With rev-vdW-DF2, we obtain for triclinic Sr<sub>2</sub>Pb<sub>4</sub>O<sub>4</sub>BrCl<sub>3</sub> [P1] an energy of mixing ΔE<sub>mix</sub> (reference states: SrPb<sub>2</sub>O<sub>2</sub>Cl<sub>2</sub> and SrPb<sub>2</sub>O<sub>2</sub>Br<sub>2</sub>, both in space group C2/m) of 1.048 meV per atom.